{"compound": "Cu at the Rh(111)/3C-SiC(111) coincidence interface with Si-terminated SiC", "system": "one solute atom per 0.75 nm², matched at 4:3 surface cells, rotated by 30°, SiC strained by 0.7% and 0.7%", "method": "GGA-PBEsol", "remark": "the same calculation in r2SCAN missed its lab check; an idealized interface, with no sites tried inside the SiC; the conductor would break within itself first; includes a transfer of charge that parted faces wouldn't have", "ΔW_sep per solute atom (Rice-Wang), solute on the SiC fracture surface, negative for embrittlement [eV]": 0.00}
{"compound": "Sc at the Al(111)/TiN(111) coincidence interface with Ti-terminated TiN", "system": "one solute atom per 0.90 nm², matched at 13:12 surface cells, rotated by 16.1°, TiN strained by -1.7% and -1.7%", "method": "GGA-PBEsol", "remark": "the same calculation in r2SCAN missed its lab check; an idealized interface, with no sites tried inside the TiN; the fracture surfaces are metastable; the conductor would break within itself first", "ΔW_sep per solute atom (Rice-Wang), solute on the TiN fracture surface, negative for embrittlement [eV]": 1.40}
{"compound": "S substituting for Ti at the coincidence interface of C54 TiSi2(001) with bcc Ta(110)", "system": "one solute atom per 1.18 nm², matched at 6:15 surface cells, rotated by 10.7°, Ta strained by 1.6% and 0.2%, with a the shortest axis and c the longest", "method": "r²SCAN", "remark": "this method missed its lab check; an idealized interface, with no sites tried inside the Ta; the conductor would break within itself first", "solute-induced change in the work of separation per solute atom in the Rice-Wang model, solute on the Ta side after fracture (negative = embrittling) [eV]": -3.52, "areal change in interface separation energy caused by the solute, solute left on the Ta surface [J/m^2]": -0.48}
{"compound": "substitutional P on the Si site at the Si-terminated CoSi2(111)/Ti(0001) coincidence interface", "system": "one solute atom per 0.86 nm², matched at 7:12 surface cells, rotated by 10.9°, Ti strained by -2.2% and -2.2%", "method": "r²SCAN", "remark": "this method missed its lab check; an idealized interface, with no sites tried inside the Ti; the partner has distorted; the fracture surfaces are metastable; the host has moments that may be an artifact; the interface was relaxed in a higher electronic state; the conductor would break within itself first", "ΔW_sep per solute atom (Rice-Wang), solute on the CoSi2 fracture surface, negative for embrittlement [eV]": -0.16, "solute-induced change in the work of separation per unit area, with the solute left on the CoSi2 fracture surface [J/m^2]": -0.03}
{"compound": "C interstitial at the coincidence-site-lattice interface between tetragonal MoSi2(110) and Ti-terminated TiN(111)", "system": "one solute atom per 0.71 nm², matched at 4:9 surface cells, rotated by 0.1°, TiN strained by 0.9% and 0.6%", "method": "RPBE", "remark": "the same calculation in r2SCAN missed its lab check; an idealized interface, with no sites tried inside the TiN; the conductor would break within itself first", "ΔW_sep per solute atom (Rice-Wang), solute on the TiN fracture surface, negative for embrittlement [eV]": -0.87}
{"compound": "Co on the Si site at the (112)[1-10] symmetric tilt grain boundary in C11b MoSi2", "system": "one solute atom per 0.82 nm²", "method": "GGA-PBEsol", "remark": "not checked against measurements", "Δ(2γ_int) per solute atom in the Rice-Wang model, solute at its most stable site on either fracture surface (negative = embrittling) [eV]": 0.48}
{"compound": "Mn on the Co site at the Σ11 (113)[1-10] symmetric tilt grain boundary in fluorite CoSi2", "system": "one solute atom per 0.94 nm²", "method": "RPBE", "remark": "not checked against measurements; the fracture surfaces are metastable", "Δ(2γ_int) per solute atom in the Rice-Wang model, solute at its most stable site on either fracture surface (negative = embrittling) [eV]": -0.31}
{"compound": "sulfur impurity at the CSL Σ3 (111)[1-10] symmetric tilt boundary in face-centred cubic rhodium", "system": "one solute atom per 0.75 nm²", "method": "GGA-PBEsol", "remark": "only its sign in r2SCAN was checked against measurements", "Δ(2γ_int) per solute atom in the Rice-Wang model, solute at its most stable site on either fracture surface (negative = embrittling) [eV]": -3.36}
{"compound": "N at the coincidence interface of Cu(111) with O-terminated α-quartz SiO2(0001)", "system": "one solute atom per 0.66 nm², matched at 4:1 surface cells, rotated by 0°, SiO2 strained by 2.8% and 2.8%", "method": "r²SCAN", "remark": "this method missed its lab check; an idealized interface, with no sites tried inside the SiO2; the conductor would break within itself first; the bare oxygen-rich face may have a lower form", "solute-induced change in the work of separation per solute atom in the Rice-Wang model, solute on the Cu side after fracture (negative = embrittling) [eV]": -0.98, "areal change in interface separation energy caused by the solute, solute left on the Cu surface [J/m^2]": -0.24}
{"compound": "Cl substituting for Ru at the coincidence interface of RuAl(110) with Ta-terminated WC-type TaN(0001)", "system": "one solute atom per 1.51 nm², matched at 6:10 surface cells, rotated by 24.7°, TaN strained by 1.6% and -0.5%", "method": "RPBE", "remark": "the same calculation in r2SCAN missed its lab check; an idealized interface, with no sites tried inside the TaN; the conductor would break within itself first", "ΔW_sep per solute atom (Rice-Wang), solute on the TaN fracture surface, negative for embrittlement [eV]": -5.02}
{"compound": "Co segregant at the Ti-terminated Mo(110)/TiN(111) coincidence interface", "system": "one solute atom per 0.98 nm², matched at 14:13 surface cells, rotated by 0.8°, TiN strained by 0.2% and -2.7%", "method": "GGA-PBEsol", "remark": "the same calculation in r2SCAN missed its lab check; an idealized interface, with no sites tried inside the TiN", "solute-induced change in the work of separation per solute atom in the Rice-Wang model, solute on the Mo side after fracture (negative = embrittling) [eV]": -0.22}
{"compound": "Co substituting for Al at the Σ5 (310)[001] symmetric tilt grain boundary in θ-CuAl2", "system": "one solute atom per 0.91 nm²", "method": "RPBE", "remark": "not checked against measurements; a lower, rearranged form isn't counted", "Δ(2γ_int) per solute atom in the Rice-Wang model, solute in the as-cleaved position (negative = embrittling) [eV]": 0.61}
{"compound": "C at the Rh(111)/bcc Ta(110) coincidence interface", "system": "one solute atom per 0.75 nm², matched at 6:5 surface cells, rotated by 19.5°, Ta strained by -0.4% and -2.4%", "method": "r²SCAN", "remark": "this method missed its lab check; an idealized interface, with no sites tried inside the Ta; the host has moments that may be an artifact; the conductor would break within itself first", "solute-induced change in the work of separation per solute atom in the Rice-Wang model, solute on the Rh side after fracture (negative = embrittling) [eV]": 0.22, "areal change in interface separation energy caused by the solute, solute left on the Rh surface [J/m^2]": 0.05}
{"compound": "Cu at an Al site of the [1-10] Σ3 (112) symmetric tilt grain boundary in ordered L1_2 Al3Sc", "system": "one solute atom per 1.64 nm²", "method": "GGA-PBEsol", "remark": "not checked against measurements; the cut leaves faces that lie above the crystal's plain ones", "Δ(2γ_int) per solute atom in the Rice-Wang model, solute in the as-cleaved position (negative = embrittling) [eV]": 0.39}
{"compound": "Ag substitution for Ti at the (011) TB of C54 TiSi2", "system": "one solute atom per 1.13 nm², with a the shortest axis and c the longest", "method": "GGA-PBEsol", "remark": "not checked against measurements; the fracture surfaces are metastable", "Δ(2γ_int) per solute atom in the Rice-Wang model, solute in the as-cleaved position (negative = embrittling) [eV]": -1.82}
{"compound": "O segregated to the (21-31) twin boundary of hcp Ru", "system": "one solute atom per 0.93 nm²", "method": "RPBE", "remark": "only its sign in r2SCAN was checked against measurements", "Δ(2γ_int) per solute atom in the Rice-Wang model, solute at its most stable site on either fracture surface (negative = embrittling) [eV]": -2.51}
{"compound": "O-doped Cu Σ5 (210)[001] symmetric tilt grain boundary (fcc)", "system": "one solute atom per 0.86 nm²", "method": "r²SCAN", "remark": "only its sign was checked against measurements", "Δ(2γ_int) per solute atom in the Rice-Wang model, solute at its most stable site on either fracture surface (negative = embrittling) [eV]": -0.98, "solute-induced change in work of separation, with the solute at its most stable site on either fracture surface [J/m^2]": -0.18}
{"compound": "S substituting for Si at the coincidence interface of tetragonal WSi2(110) with Si-terminated 3C-SiC(111)", "system": "one solute atom per 0.71 nm², matched at 4:9 surface cells, rotated by 0.2°, SiC strained by -1.7% and -2.5%", "method": "r²SCAN", "remark": "this method missed its lab check; an idealized interface, with no sites tried inside the SiC; includes a transfer of charge that parted faces wouldn't have", "ΔW_sep per solute atom (Rice-Wang), solute on the SiC fracture surface, negative for embrittlement [eV]": -0.91, "solute-induced change in the work of separation per unit area, with the solute left on the SiC fracture surface [J/m^2]": -0.21}
{"compound": "S-for-Al substitution at the coincidence-site-lattice interface of Al3Sc(111) with O-terminated α-quartz SiO2(0001)", "system": "one solute atom per 0.87 nm², matched at 3:4 surface cells, rotated by 30°, SiO2 strained by 1.7% and 1.7%", "method": "GGA-PBEsol", "remark": "the same calculation in r2SCAN missed its lab check; an idealized interface, with no sites tried inside the SiO2; the partner has distorted; a lower structure may exist; the conductor would break within itself first; the fracture surfaces are metastable; the bare oxygen-rich face may have a lower form", "ΔW_sep per solute atom (Rice-Wang), solute on the Al3Sc fracture surface, negative for embrittlement [eV]": -0.17}
{"compound": "Bi at the Cu(111)/bcc Ta(110) coincidence interface", "system": "one solute atom per 0.78 nm², matched at 14:10 surface cells, rotated by 10.2°, Ta strained by 3.1% and -2.7%", "method": "GGA-PBEsol", "remark": "the same calculation in r2SCAN missed its lab check; an idealized interface, with no sites tried inside the Ta; the conductor would break within itself first", "solute-induced change in the work of separation per solute atom in the Rice-Wang model, solute on the Ta side after fracture (negative = embrittling) [eV]": -2.58}
{"compound": "hydrogen at the coincidence-lattice interface between the (0001) face of Ru and the (001) face of TiN", "system": "one solute atom per 1.01 nm², matched at 16:11 surface cells, rotated by 4.3°, TiN strained by 3.1% and -0.2%", "method": "RPBE", "remark": "the same calculation in r2SCAN missed its lab check; an idealized interface, with no sites tried inside the TiN", "ΔW_sep per solute atom (Rice-Wang), solute on the TiN fracture surface, negative for embrittlement [eV]": 0.16}
{"compound": "Cl at the coincidence interface of Ir(111) with N-terminated TiN(111)", "system": "one solute atom per 1.02 nm², matched at 16:13 surface cells, rotated by 13.9°, TiN strained by 0.8% and 0.8%", "method": "r²SCAN", "remark": "this method missed its lab check; an idealized interface, with no sites tried inside the TiN", "ΔW_sep per solute atom (Rice-Wang), solute on the TiN fracture surface, negative for embrittlement [eV]": -2.42, "solute-induced change in the work of separation per unit area, with the solute left on the TiN fracture surface [J/m^2]": -0.38}
{"compound": "carbon impurity at the CSL Σ3 (112)[1-10] symmetric tilt boundary in face-centred cubic iridium", "system": "one solute atom per 0.72 nm²", "method": "GGA-PBEsol", "remark": "only its sign in r2SCAN was checked against measurements", "Δ(2γ_int) per solute atom in the Rice-Wang model, solute at its most stable site on either fracture surface (negative = embrittling) [eV]": -1.26}
{"compound": "interstitial O at the coincidence interface of B20 CoSi(001) with Ta-terminated WC-type TaN(0001)", "system": "one solute atom per 1.54 nm², matched at 8:21 surface cells, rotated by 0°, TaN strained by -0.5% and -1.5%", "method": "r²SCAN", "remark": "this method missed its lab check; an idealized interface, with no sites tried inside the TaN; may not be fully relaxed; the host has moments that may be an artifact; the interface was relaxed in a higher electronic state; the conductor would break within itself first", "ΔW_sep per solute atom (Rice-Wang), solute on the CoSi fracture surface, negative for embrittlement [eV]": -0.42, "solute-induced change in the work of separation per unit area, with the solute left on the CoSi fracture surface [J/m^2]": -0.04}
{"compound": "P segregant at the O-terminated Ir(111)/SiO2(0001) coincidence interface (SiO2 as α-quartz)", "system": "one solute atom per 0.83 nm², matched at 13:4 surface cells, rotated by 13.9°, SiO2 strained by -0.4% and -0.4%", "method": "GGA-PBEsol", "remark": "the same calculation in r2SCAN missed its lab check; an idealized interface, with no sites tried inside the SiO2; the partner has distorted; the fracture surfaces are metastable; the bare oxygen-rich face may have a lower form", "solute-induced change in the work of separation per solute atom in the Rice-Wang model, solute on the Ir side after fracture (negative = embrittling) [eV]": 0.12}
{"compound": "Cl at the coincidence interface of Cu(111) with two sheets of graphene", "system": "one solute atom per 0.66 nm², matched at 12:13 surface cells, rotated by 16.1°, graphene strained by -1.5% and -1.5%", "method": "rev-vdW-DF2", "remark": "the same calculation in r2SCAN missed its lab check; an idealized interface, with no sites tried inside the graphene", "Rice-Wang work-of-separation change ΔW_sep per segregated atom ending up on the exposed graphene (positive if strengthening) [eV]": 1.22}
{"compound": "N at the coincidence interface of Mo(110) with N-terminated WC-type TaN(0001)", "system": "one solute atom per 1.05 nm², matched at 15:14 surface cells, rotated by 0.4°, TaN strained by 1.4% and -0.7%", "method": "GGA-PBEsol", "remark": "the same calculation in r2SCAN missed its lab check; an idealized interface, with no sites tried inside the TaN; the fracture surfaces are metastable", "ΔW_sep per solute atom (Rice-Wang), solute on the TaN fracture surface, negative for embrittlement [eV]": 2.63}
{"compound": "substitutional Mo at the Rh site of the Σ5 (310)[001] symmetric tilt grain boundary in CsCl-type RhAl", "system": "one solute atom per 0.84 nm²", "method": "GGA-PBEsol", "remark": "not checked against measurements", "Δ(2γ_int) per solute atom in the Rice-Wang model, solute in the as-cleaved position (negative = embrittling) [eV]": 1.39}
{"compound": "Pd segregant at the coincidence interface between Cu(111) and β-Si3N4(0001)", "system": "one solute atom per 0.50 nm², matched at 9:1 surface cells, rotated by 0°, Si3N4 strained by -0.3% and -0.3%", "method": "RPBE", "remark": "the same calculation in r2SCAN missed its lab check; an idealized interface, with no sites tried inside the Si3N4; the conductor would break within itself first; the fracture surfaces are metastable; includes a transfer of charge that parted faces wouldn't have", "ΔW_sep per solute atom (Rice-Wang), solute on the Si3N4 fracture surface, negative for embrittlement [eV]": 0.76}
{"compound": "B solute at the CSL-matched Mo(110)‖Ru(0001) interface", "system": "one solute atom per 1.05 nm², matched at 15:16 surface cells, rotated by 24.7°, Ru strained by 3% and 0.9%", "method": "GGA-PBEsol", "remark": "the same calculation in r2SCAN missed its lab check; an idealized interface, with no sites tried inside the Ru", "solute-induced change in the work of separation per solute atom in the Rice-Wang model, solute on the Ru side after fracture (negative = embrittling) [eV]": -0.01}
{"compound": "O at the coincidence interface of Cu(111) with N-terminated WC-type TaN(0001)", "system": "one solute atom per 0.66 nm², matched at 4:3 surface cells, rotated by 30°, TaN strained by -0.6% and -0.6%", "method": "GGA-PBEsol", "remark": "the same calculation in r2SCAN missed its lab check; an idealized interface, with no sites tried inside the TaN; the fracture surfaces are metastable", "solute-induced change in the work of separation per solute atom in the Rice-Wang model, solute on the Cu side after fracture (negative = embrittling) [eV]": -1.81}
{"compound": "substitutional B on the Si site at the Si-terminated CoSi2(111)/Ru(0001) coincidence interface", "system": "one solute atom per 0.86 nm², matched at 7:13 surface cells, rotated by 5.2°, Ru strained by 2% and 2%", "method": "RPBE", "remark": "the same calculation in r2SCAN missed its lab check; an idealized interface, with no sites tried inside the Ru; the conductor would break within itself first", "ΔW_sep per solute atom (Rice-Wang), solute on the CoSi2 fracture surface, negative for embrittlement [eV]": 0.21}